ScZnAgCl6 [P-31c] by r²SCAN shifted to the HSE06 gap => ordinary refractive index at 589 nm 1.94, refractive index along the c axis at 589 nm 1.92
FrNbSe3 [P63mc] by r²SCAN+rVV10 => average Bader volume of Fr 40.0 Å³, average Bader volume of Nb 13.3 Å³, average Bader volume of Se 34.2 Å³
CoRh4Ga5 [P4/mmm] by DFT (r2SCAN) => CIELAB lightness 73, CIELAB a* 2, b* coordinate in CIELAB colour space 0.00, C*ab 2
YbBO2(OH) [P21/c] by DFT (r2SCAN) => mean atomic volume 10.7 Å³ per atom